First-principles data

Si (space group Fd$\bar{3}$m), undissociated screw dislocation with interstitial Al at its core,, Burgers vector 1/2⟨110⟩, line along ⟨110⟩, core structure: glide set, reconstructed with a double period, one defect per 15.4 Å of line | DFT (r2SCAN) | distance from Al to its nearest atom (at the core, charge 0): 2.38 Å | Löwdin charge of Al (at the core, charge 0): 0.27 e | Hirshfeld moment of Al (at the core, charge 0): 0.16 μB | distance of its best site from the core's centre (charge 0): 0.5 Å | excess Voronoi volume of its best site in the clean core (charge 0): 3.8 %
ZnO (space group P6$_3$mc), Al substituting for Zn at an a-type threading edge dislocation (TED), Burgers vector 1/3⟨11-20⟩, line along [0001], glide plane (1-100), core structure: 8 ring, one defect per 10.4 Å of line | DFT (r2SCAN) | distance from Al to its nearest atom (at the core, charge +1): 1.74 Å | Löwdin charge of Al (at the core, charge +1): 1.05 e | distance of its best site from the core's centre (charge +1): 1.8 Å | excess Voronoi volume of its best site in the clean core (charge +1): -6.5 %